compound, space group, system, functional, remark, result
gold, No. 225, "freestanding 1.19 nm thick membrane with (111) surface orientation, made, slab of 5 atomic layers, ordered Cl adlayer (6.8 atoms/nm²) on the top surface, 300 K, transport along [101̄], projected onto atomic spheres", r2SCAN meta-GGA, the adsorbed atoms are so close that they probably repel and overlap, share of the ballistic conductance (on the adsorbed Cl) 9.4 %; share of the ballistic conductance (layer 1 from the top) 15.1 %; share of the ballistic conductance (layer 2 from the top) 18.6 %; share of the ballistic conductance (layer 3 from the top) 18.9 %; share of the ballistic conductance (layer 4 from the top) 18.9 %; share of the ballistic conductance (layer 5 from the top) 19.1 %
Ta2Si, I4/mcm, "free-standing 0.78 nm thick (101) film, 12 atomic layers, both faces Ta-terminated and cut 0.34 Å above the next Si layer, 300 K, current along [1-1-1], by projection on atomic spheres", r2SCAN meta-GGA, -, "share of the ballistic conductance (layer 1 from the top, Ta) 15.6 %; share of the ballistic conductance (layer 2 from the top, Si) 1.6 %; share of the ballistic conductance (layer 3 from the top, Ta) 13.5 %; share of the ballistic conductance (layer 4 from the top, Ta) 7.7 %; share of the ballistic conductance (layer 5 from the top, Si) 0.5 %; share of the ballistic conductance (layer 6 from the top, Ta) 11.0 %"
NbP, I41md, "free-standing 1.09 nm thick (112) film, 10 atomic layers, unlike faces with the top one Nb-terminated, with 3.4 F atoms/nm² adsorbed in an ordered layer on the top face, 300 K, current along [1-10], by projection on atomic spheres", r2SCAN meta-GGA, "magnetic here, unlike the bulk, perhaps spuriously; functionals differ widely on its moments", "share of the ballistic conductance (layer 6 from the top, P) 0.7 %; share of the ballistic conductance (layer 7 from the top, Nb) 10.6 %; share of the ballistic conductance (layer 8 from the top, P) 0.7 %; share of the ballistic conductance (layer 9 from the top, Nb) 30.3 %; share of the ballistic conductance (layer 10 from the top, P) 1.8 %"
titanium mononitride, No. 225, "freestanding 5.08 nm thick membrane with (100) surface orientation, made, 24-layer slab at 300 K, current in the [011] direction, from site projections within atomic spheres", r2SCAN meta-GGA, -, "share of the ballistic conductance (layer 7 from the top, Ti/N) 4.2 %; share of the ballistic conductance (layer 8 from the top, Ti/N) 4.2 %; share of the ballistic conductance (layer 9 from the top, Ti/N) 4.2 %; share of the ballistic conductance (layer 10 from the top, Ti/N) 4.3 %; share of the ballistic conductance (layer 11 from the top, Ti/N) 4.1 %; share of the ballistic conductance (layer 12 from the top, Ti/N) 4.2 %"
rhodium metal, No. 225, "freestanding 1.21 nm thick membrane with (110) surface orientation, made, slab of 9 atomic layers, ordered H adlayer (9.8 atoms/nm²) on the top surface, 300 K, transport along [11̄0], projected onto atomic spheres", r2SCAN meta-GGA, "magnetic here, unlike the bulk, perhaps spuriously; functionals differ widely on its moments", share of the ballistic conductance (on the adsorbed H) 0.2 %; share of the ballistic conductance (layer 1 from the top) 13.5 %; share of the ballistic conductance (layer 2 from the top) 12.4 %; share of the ballistic conductance (layer 3 from the top) 10.7 %; share of the ballistic conductance (layer 4 from the top) 10.1 %; share of the ballistic conductance (layer 5 from the top) 10.5 %
Al₂Sc, No. 227, "freestanding 2.84 nm thick membrane with (111) surface orientation, made, atomic layers: 25, termination: Al on Sc (both surfaces), as-cut outer layer spacing: 1.64 Å, temperature: 300 K, current direction: [101̄], projection: atomic spheres", r2SCAN meta-GGA, -, "share of the ballistic conductance (layer 7 from the top, Al) 0.6 %; share of the ballistic conductance (layer 8 from the top, Sc) 6.8 %; share of the ballistic conductance (layer 9 from the top, Al) 1.8 %; share of the ballistic conductance (layer 10 from the top, Sc) 6.7 %; share of the ballistic conductance (layer 11 from the top, Al) 0.6 %; share of the ballistic conductance (layer 12 from the top, Sc) 7.2 %"
aluminum, No. 225, "freestanding 1.13 nm thick membrane with (110) surface orientation, made, 8-layer slab at 300 K, current in the [11̄0] direction, from site projections within atomic spheres", r2SCAN meta-GGA, -, share of the ballistic conductance (layer 5 from the top) 12.0 %; share of the ballistic conductance (layer 6 from the top) 11.5 %
tungsten carbide, No. 187, "freestanding 0.71 nm thick membrane with (0001) surface orientation, made, 5 atomic layers, W-terminated on both sides, ordered O adlayer of 6.8 atoms/nm² on the top surface, T = 300 K, transport along [112̄0], projected onto atomic spheres", r2SCAN meta-GGA, -, "share of the ballistic conductance (on the adsorbed O) 2.1 %; share of the ballistic conductance (layer 1 from the top, W) 32.8 %; share of the ballistic conductance (layer 2 from the top, C) 1.8 %; share of the ballistic conductance (layer 3 from the top, W) 21.9 %; share of the ballistic conductance (layer 4 from the top, C) 4.2 %; share of the ballistic conductance (layer 5 from the top, W) 37.2 %"
titanium disilicide, No. 70, "freestanding 2.98 nm thick membrane with (001) surface orientation, made, shortest axis a, longest axis c, 14 layers of atoms topped by an ordered layer of adsorbed F with areal density 5.1 nm⁻², T = 300 K, J ∥ [11̄0], weighted by projections on atomic spheres", r2SCAN meta-GGA, -, "share of the ballistic conductance (on the adsorbed F) 0.4 %; share of the ballistic conductance (layer 1 from the top, Ti/Si) 5.7 %; share of the ballistic conductance (layer 2 from the top, Ti/Si) 6.7 %; share of the ballistic conductance (layer 3 from the top, Ti/Si) 6.3 %; share of the ballistic conductance (layer 4 from the top, Ti/Si) 6.9 %; share of the ballistic conductance (layer 5 from the top, Ti/Si) 7.6 %"
CuAl2, I4/mcm, "free-standing 1.12 nm thick (101) film, 18 atomic layers, both faces Al-terminated and cut 0.34 Å above the next Cu layer, with 4.3 H atoms/nm² adsorbed in an ordered layer on the top face, 300 K, current along [1-1-1], by projection on atomic spheres", r2SCAN meta-GGA, -, "share of the ballistic conductance (layer 12 from the top, Al) 3.9 %; share of the ballistic conductance (layer 13 from the top, Al) 3.2 %; share of the ballistic conductance (layer 14 from the top, Cu) 9.5 %; share of the ballistic conductance (layer 15 from the top, Al) 3.5 %; share of the ballistic conductance (layer 16 from the top, Al) 4.1 %; share of the ballistic conductance (layer 17 from the top, Cu) 8.9 %"
ruthenium aluminide, No. 221, "freestanding 0.75 nm thick membrane with (100) surface orientation, made, 5 atomic layers, Al-terminated on both sides, ordered F adlayer of 5.6 atoms/nm² on the top surface, T = 300 K, transport along [010], projected onto atomic spheres", r2SCAN meta-GGA, -, share of the ballistic conductance (on the adsorbed F) 1.0 %
tantalum disilicide, No. 180, "freestanding 1.13 nm thick membrane with (101̄1) surface orientation, made, 29 atomic layers, symmetric Si termination, as-cut d12 = 0.67 Å to the subsurface Si layer, T = 300 K, I ∥ [12̄10], atomic-sphere projection", r2SCAN meta-GGA, -, "share of the ballistic conductance (layer 1 from the top, Si) 1.4 %; share of the ballistic conductance (layer 2 from the top, Si) 2.8 %; share of the ballistic conductance (layer 3 from the top, Si) 2.6 %; share of the ballistic conductance (layer 4 from the top, Si) 1.7 %; share of the ballistic conductance (layer 5 from the top, Ta) 8.6 %; share of the ballistic conductance (layer 6 from the top, Ta) 6.4 %"